PBEsol on HSE06 geometries gives the model's 5 C atoms bonded to three Si and one O in the 4H-SiC in a stack of SiO₂ layer on the 4H-SiC(11̄00) surface (remark: atoms' shifts narrowly missed their lab check; one small model of the interface) a mean initial-state C 1s binding-energy shift (relative to the mean line inside the 4H-SiC) of 1.21 eV, a lowest initial-state C 1s binding-energy shift (relative to the mean line inside the 4H-SiC) of 1.04 eV and a highest initial-state C 1s binding-energy shift (relative to the mean line inside the 4H-SiC) of 1.49 eV.